DFT results

| Formula | System | Functional | Remark | log k (base 10, s⁻¹) referenced to the adsorbed state, T = 300 °C | log k (base 10, s⁻¹) referenced to the adsorbed state, T = 400 °C |
|---|---|---|---|---|---|
| α-cristobalite SiO2(101) with 4.9 single silanols per nm² | reaction O-SiH3* + N2H4 → O-SiH2(NHNH2)* + H2 (co-reactant's ligand exchange; following O-H* + SiH3(NiPr2) → O-SiH3* + HNiPr2; the grafted Si is bonded to one O of the surface), 1.63 nm² cell | transition-state theory on ωB97M-V//r2SCAN+rVV10 with a CCSD(T) cluster correction | r2SCAN+rVV10 missed its lab check on barriers; a higher saddle may lie on the way | -1.2 | 0.7 |